At the r2SCAN+rVV10 level, AsP2 [C2/m] (remark: metallic, and in good metals electrons carry most of the heat) shows a ratio of bulk to shear moduli (K/G) of 1.49, a compressional wave velocity of 3.83 km s⁻¹, a S-wave velocity V_S of 2.28 km s⁻¹, a mean sound speed of 2.53 km s⁻¹, a Θ_D of 264 K and a minimum lattice thermal conductivity κ_min of 0.58 W/m·K.
According to DFT (r2SCAN), Pt2VGe [Pmma] has a mean atomic spin moment of vanadium including its induced spin density of 1.4 μ_B.
At the r2SCAN+rVV10 level, C7H3NF2 [P-1] shows a formation enthalpy of -0.22 eV per atom.
At the DFT (r2SCAN) level, Sc4ZrPd [P4/mmm] shows an elastic constant C11 of 129 GPa, an elastic constant C12 of 42.9 GPa, an elastic constant C13 of 56.0 GPa, an elastic constant C33 of 89.1 GPa, an elastic constant C44 of 44.1 GPa and an elastic constant C66 of 28.6 GPa.
According to r2SCAN+rVV10 shifted to the HSE06 gap, RbBeScTe3 [Cmcm] has a refractive index along the a axis at 589 nm of 3.18, a refractive index for 589 nm light polarised parallel to the b-axis of 2.69 and an index of refraction for c-polarized light (589 nm) of 3.19.
According to DFT (r2SCAN), YAu11Ga [C2/m] has a 400–700 nm absorption cross section per volume of a sphere in water in the small-particle limit of 23 μm²/μm³ and a 700–1350 nm absorption cross section per volume of a sphere in water in the small-particle limit of 3.5 μm²/μm³.
At the DFT (r2SCAN) level, Co2FeGa [P4/mmm] shows a real part of the dielectric function at 633 nm of 11 and an ε_2 at 633 nm of 31.
At the r2SCAN + spin-orbit coupling level, Li3Y2BiSe6 [C2/m] shows a VB spin splitting of 0.00 meV, a spin-splitting parameter α of the valence band of 0.00 eV Å, a magnitude of the conduction-band spin splitting of 0.00 meV and a spin-splitting strength α in the conduction band of 0.00 eV Å.
According to DFT (r2SCAN), Tl2Zn(H2P2O7)2·2H2O [P-1] has a 1s orbital population per H atom (occupied states) of 0.4, a centroid of the occupied H 1s PDOS (E_VBM = 0) of -7.04 eV, a 3p orbital population per P atom (occupied states) of 1.1, a centroid of the occupied P 3p PDOS (E_VBM = 0) of -5.37 eV, a 2p orbital population per O atom (occupied states) of 5.0 and a centroid of the occupied O 2p PDOS (E_VBM = 0) of -3.05 eV.
According to DFT (r2SCAN), Sc2AgIn3 [Pmm2] has an imaginary part of the dielectric constant due to interband transitions at 0.5 eV of 46, an imaginary part of the dielectric constant due to interband transitions at 0.75 eV of 27, an imaginary part of the dielectric constant due to interband transitions at 1 eV of 33, an imaginary part of the dielectric constant due to interband transitions at 1.25 eV of 31, an imaginary part of the dielectric constant due to interband transitions at 1.5 eV of 24 and an imaginary part of the dielectric constant due to interband transitions at 2 eV of 21.
At the DFT (r2SCAN) level, Ba(N3)Cl [P2_1/m] shows an elastic constant C44 of 23.0 GPa, an elastic constant C55 of 14.7 GPa, an elastic constant C66 of 23.3 GPa, an elastic constant C15 of -5.1 GPa, an elastic constant C25 of 1.8 GPa and an elastic constant C35 of -3.3 GPa.
At the DFT (r2SCAN) level, Ca2La2Rh3 [R-3m] shows a lightness (L*) of 76, a CIE 1976 a* coordinate of 3, a CIE 1976 b* coordinate of 9 and a chroma C* of 10.
At the r2SCAN+rVV10 level, Mg(BF4)2 [C2/c] shows a VB1–VB2 splitting of 0.00 eV.
According to DFT (r2SCAN), NbMnAu2 [P4/mmm] has a shortest Mn–Au bond length of 2.81 Å and a d_NN(Nb–Nb) of 2.89 Å.
At the r2SCAN+U level, Rb2Ni3PdF12 [R-3m] shows a mean Bader charge on rubidium atoms of 0.94 e, a mean Bader charge on nickel atoms of 1.52 e, a mean Bader charge on palladium atoms of 1.86 e and a mean Bader charge on fluorine atoms of -0.69 e.
At the DFT (r2SCAN) level, Sc4CNS2 [P-3m1] (remark: metallic, and in good metals electrons carry most of the heat) shows a ratio of bulk to shear moduli (K/G) of 1.38, a compressional wave velocity of 8.56 km s⁻¹, a S-wave velocity V_S of 5.20 km s⁻¹, a mean sound speed of 5.75 km s⁻¹, a Θ_D of 696 K and a minimum lattice thermal conductivity κ_min of 1.7 W/m·K.